Simulation summary

[r²SCAN+DMFT at 600 K with J = 1 eV and a fixed double counting, paramagnetic] MoMn2 (P63/mmc), j: 1.0, double counting: fixed, bands: r2scan, kelvin: 600: paramagnet's gap by DMFT = 0.0 eV, paramagnet's largest lasting local moment along one axis by DMFT = 1.63 μB, largest instantaneous local moment along one axis by DMFT = 2.68 μB
[r²SCAN+DMFT at 600 K with a fixed double counting, paramagnetic] VPd2Au (I4/mmm), double counting: fixed, bands: r2scan, kelvin: 600: paramagnet's gap by DMFT = 0.0 eV, paramagnet's largest lasting local moment along one axis by DMFT = 1.28 μB, largest instantaneous local moment along one axis by DMFT = 2.26 μB